With SevenNet-l3i5 (machine-learned potential), we obtain for Ag8Al (I4/mmm) (+3% biaxial strain in the (110) plane) a lowest q = 0 optical phonon frequency ν_opt (minus sign if imaginary) of 62.81 cm-1.

With DFT-LDA, we obtain for Hf2MoNi (P4/mmm) a ΔEf of -0.30 eV/atom.

With DFT (PBEsol), we obtain for MgCdS2 (P4/mmm) (on the lattice of MgCdSe2) (remark: without LO-TO splitting) a maximum zone-center phonon frequency (no LO-TO splitting) of 210 cm-1.

With HISS, we obtain for La6Cd3In (Pmm2) (on the lattice of La6Tl3In) (remark: doubtful: it relaxed to a cell whose proportions differ from the given one's by over 8%) a calculated band gap of 0.00 eV.

With DFT (PBEsol), we obtain for K2CaIBr3 (Cm) a bulk modulus of 16 GPa.

Calculations on Ti5ZnAl4 (P4/mmm) with r2SCAN meta-GGA yield a volume of 15.9 Å³/atom.

With HSE06 hybrid DFT, we obtain for Na2TeCl4I2 (I4/m) a calculated min. direct gap of 1.727 eV.

With r2SCAN+rVV10, we obtain for MnPd2Ga (Fm-3m) a ΔEf of -0.61 eV/atom. Measurements on it find a formation enthalpy of -218 kJ/mol (L21).

With DFT (PBEsol), we obtain for Cs2KRbCa4Sb4 (I4mm) (-1.5% uniaxial strain along [100]) (remark: without LO-TO splitting) a maximum zone-center phonon frequency (no LO-TO splitting) of 226 cm-1.

Calculations on SrS2 (C2/c) (on the lattice of SrSe2) with GLLB-SC yield a calculated min. direct gap of 3.018 eV.

With evGW@r2SCAN, we obtain for AgRhS2 (R-3m) a calculated band gap of 1.42 eV.

With DFT (PBEsol), we obtain for Mg2ZnS2Se (Cmc2_1) a one-third of the trace of the high-frequency dielectric tensor of 4.955 and a directionally averaged long-wavelength refractive index of 2.226.